Simulation summary

Compound	Space group	Case	Functional	Remark	Result
gray arsenic	-	+4.5% uniaxial deformation along [11-20]	r2SCAN+D3(BJ)	doubtful: the k-mesh, or the interpolation on it, may be too coarse	mean density of states in a window of roughly ±0.2 eV centred on E_F 0.081 states/eV per atom
CSi₇	P-4m2	+3% uniaxial deformation along [110]	DFT-r2SCAN	-	mean density of states in a window of roughly ±0.2 eV centred on E_F 0.023 states/eV per atom; strain energy per atom 7.596 meV/atom; uniaxial normal stress (compression negative) 4.797 GPa
Pd₄CuIn	C2/m	-	BEEF-vdW	-	mean density of states in a window of roughly ±0.2 eV centred on E_F 0.421 states/eV per atom
Ta₂W₃Ni	C2	pressurized to 8 GPa	DFT-r2SCAN	-	mean density of states in a window of roughly ±0.2 eV centred on E_F 0.859 states/eV per atom